Calculations on the (010) surface plane of TiWAl₆ (space group #12) (9.5 Å thick film) with PBE yield a work function of 4.3 eV.

With r2SCAN, we obtain for the (110) surface of Li7Sn2 (space group Cmmm) (11.9 Å film) a work function of 3.8 eV.

With PBE, we obtain for the (100) surface plane of SrAgNiAs₂ (space group #119) (6.4 Å thick film) a work function of 3.9 eV.

With revPBE, we obtain for a (0001)-oriented slab of metallic lead (approximately 12 Å thick, with Li on the outermost Pb sites) a work function of 2.4 eV.